Calculated properties

[HISS] m-HfO2, Se_O, on the O site with 4 Hf neighbours at a mean 2.20 Å, net spin 1 μB at charge +5 and 0 μB at charge +4 (remark: it has rearranged away from the named sites; one charge is never the lowest (negative U); an unsure charge correction; the host itself traps this carrier about as well; this method missed its lab check): transition level above valence band (+5/+4) = 0.40 eV, transition level below conduction band (+5/+4) = 6.18 eV
[DFT (r2SCAN)] amorphous oxide with a metal composition of In:Ga:Zn = 1:3:6, Zn atom (bonded to 4 O; 2.58 Å from the defect) at an O vacancy (charge +2; the missing O was bonded to 1 In and 2 Zn; nearest metals In at 2.3 Å, Zn at 2.6 Å, Zn at 2.9 Å, Zn at 2.9 Å and Zn at 3.1 Å) (remark: such values missed their lab check; a learned potential made the glass): quadrupole coupling C_Q of ⁶⁷Zn = 36.4 MHz, field-gradient asymmetry η = 0.54
[HSE06 on r²SCAN geometries] amorphous InGaZnO4 (a-InGaZnO4), Zn atom (bonded to 5 O; 3.35 Å from the defect) at interstitial H (charge -1; as a hydroxyl; nearest metals Ga at 2.5 Å, Ga at 2.5 Å, Ga at 2.8 Å, Ga at 2.9 Å and In at 3.0 Å) (remark: such values missed their lab check; a learned potential made the glass; metals trap two of the electrons, and in HSE06 such forms are almost never as stable as charge +1; includes a lasting rearrangement of the glass): quadrupole coupling C_Q of ⁶⁷Zn = -12.7 MHz
[DFT (r2SCAN)] amorphous oxide with a metal composition of In:Ga:Zn = 1:1:2, O atom (neighbours Ga at 1.89 Å (which has 4 O), Zn at 1.97 Å (4 O), Zn at 2.01 Å (4 O), Zn at 2.04 Å (4 O); 2.21 Å from the defect) at an O vacancy (charge +2; the missing O was bonded to 2 Ga and 1 Zn; nearest metals Ga at 1.7 Å, Zn at 1.9 Å, Ga at 1.9 Å, Zn at 3.3 Å and In at 3.3 Å) (remark: not checked against measurements; a learned potential made the glass; the structure isn't a minimum in HSE06; includes a lasting rearrangement of the glass; without the cell's charged background, about 0.2 eV higher per unit of positive charge; with the core hole its sign may differ): initial-state O 1s binding-energy shift (relative to its element's mean in the defect-free film) = 0.96 eV, initial-state O 1s binding-energy shift (relative to the same atom without the defect) = 0.87 eV
[hybrid DFT (HSE06)] wurtzite GaN (space group P63mc), interstitial Mo, with the pure elements as reservoirs (remark: a lower state may be missing; a hybrid suits this metal reservoir poorly; not checked against measurements): formation energy with Fermi level in mid gap = 7.17 eV, most stable charge with Fermi level in mid gap = 2 e, formation energy with Fermi level at valence band top (charge +4) = 1.78 eV, formation energy with Fermi level at valence band top (charge +3) = 2.43 eV, formation energy with Fermi level at valence band top (charge +2) = 3.96 eV, formation energy with Fermi level at valence band top (charge +1) = 6.40 eV
[transition-state theory on optB88-vdW//r²SCAN+rVV10 (no better than guessing on published processes)] uncovered Mo(110) vs. NH2/NH-terminated amorphous Si3N4 (4.3 and 4.3 per nm² respectively), initial uptake of bis(ethylbenzene)molybdenum after the inhibitor acetylacetone (enol) (100 Pa; a layer with a one-molecule gap in each cell wherever it stays), precursor at 10 Pa (remark: r2SCAN+rVV10 missed its lab check on sticking probabilities; first steps on ideal surfaces, not a film's selectivity; one patch of a glass that a learned potential made; the slab has a lower form; this approach missed its lab check on selectivity; uptake on Mo(110) may be too high; uptake on Si3N4 is rough): log10 of the uptake rate on Mo(110) over that on Si3N4 (150 °C) = 6.7, log10 of the uptake rate on Mo(110) over that on Si3N4 (250 °C) = 5.5, log10 of the uptake rate on Mo(110) over that on Si3N4 (350 °C) = 4.8
[RPBE//rev-vdW-DF2] elementary step NH3* → NH2* + H* on F-covered Mo(110) with 10.7 preadsorbed F atoms per nm², 1.12 nm² cell (remark: the layer has a lower arrangement that the search missed; the barrier may be too high, as the path starts above the reactants' lowest state): activation barrier from the adsorbed reactant = 0.96 eV, reverse activation barrier from the separately adsorbed products = 1.29 eV, energy of the transition state less that on the clean surface, both relative to the gas = -0.04 eV
[PBEsol + Boltzmann transport with a constant mean free path] CaZn11 (space group I41/amd), r2SCAN structure (remark: the same calculation in r2SCAN missed its lab check; the mean Hall coefficient's sign depends on the scattering that is assumed): ordinary weak-field Hall coefficient at 295 K (negative if electron-like) (field along a) = 2.82 ×10⁻¹⁰ m³/C, ordinary weak-field Hall coefficient at 295 K (negative if electron-like) (field along c) = 1.32 ×10⁻¹⁰ m³/C, ordinary weak-field Hall coefficient at 295 K (negative if electron-like) (averaged over directions) = 2.32 ×10⁻¹⁰ m³/C
[ωB97M-V/C-PCM//B3LYP-D4] Zr–N bond scission by H3PO4(aq) in the Zr(OH)3-NH2 cluster model of an oxidized Zr nitride surface, 3 further explicit waters, etchant at 1 mol/L, a path on which the metal first binds the new group (remark: this method missed its lab check; includes the metal's uptake of water; the metal may hold too few waters): Gibbs energy of the product complex relative to the separated reactants (25 °C) = -195.9 kJ/mol
[DFT (r2SCAN)] interstitial H at the coincidence interface of C54 TiSi2(001) with Ru(0001), one solute atom per 0.79 nm², matched at 1:3 surface cells, rotated by 29.9°, Ru strained by 2% and 1.4%, with a the shortest axis and c the longest (remark: this method missed its lab check; an idealized interface, with no sites tried inside the Ru; the conductor would break within itself first): Rice-Wang change in the work of separation per solute atom (negative if embrittling) (solute on the Ru fracture surface) = -1.08 eV, change in the work of separation per area (solute on the Ru fracture surface) = -0.22 J/m²
[PBE0-D3(BJ)] the gas-phase reaction AlF3(PH3) → AlF3 + PH3: Al-P distance to the leaving ligand in the reactant = 2.490 Å, total Wiberg-Mayer bond order to the leaving ligand = 0.50, relaxed force constant of the bond that breaks = 77 N/m, Bader charge on the leaving ligand in the reactant = 0.08 e, electronic dissociation energy to unrelaxed fragments = 125 kJ/mol
[DFT (LDA)] ZrO2 + 6.25 at.% Be (cation basis), orthorhombic Pbca, antipolar, with 3.12% of O sites empty to balance the dopant charge, stress-free, one quasi-random Zr30Be2O62 cell (remark: not checked against measurements): shortest edge of the pseudocubic cell = 5.004 Å, middle edge of the pseudocubic cell = 5.051 Å, longest edge of the pseudocubic cell = 5.175 Å
[HSE06 (relaxed in HSE06)] O vacancy in amorphous Ga–Zn–O with a cation ratio Ga:Zn of 1:1, mean over samples, Fermi level at the conduction band minimum, against ½O2 (remark: a learned potential made the glass; not checked against measurements): formation energy at the most stable site (charge +2) = 3.10 eV, formation energy at the most stable site (charge 0) = 2.90 eV
[hybrid DFT (HSE06)] H_i in a-In-Ga-Zn-O (In:Ga:Zn = 1:2:1), mean over 4 sites with 1 In + 1 Zn around the site (remark: a learned potential made the glass; probably too shallow; leaves out levels buried in the valence band): filled Kohn-Sham level of H relative to the conduction band minimum (charge -1) = -2.27 eV
[HSE06 (relaxed in HSE06)] F on O's site in amorphous In-Ga oxide (In:Ga = 1:2), mean over sites, Fermi level at the conduction band minimum, against ½F2 and ½O2 (remark: a learned potential made the glass; not checked against measurements; some sites trap no further electrons): formation energy (charge +1) = -0.44 eV
[LDA on r²SCAN+rVV10 geometries] (001)-oriented SrIrO3/P4mm-PbTiO3/SrIrO3 heterostructure with SrO-terminated electrodes under short-circuit boundary conditions, 17 cation planes thick, ending in TiO2, cubic perovskite SrIrO3 strained to fit the film, abrupt single-domain model (remark: not checked against measurements; carriers spilled into the film in r2SCAN+rVV10, so barriers and fields reflect a pinned band edge, not the interface): out-of-plane electric field in the film (negative if it opposes the polarization) = -3.8 MV/cm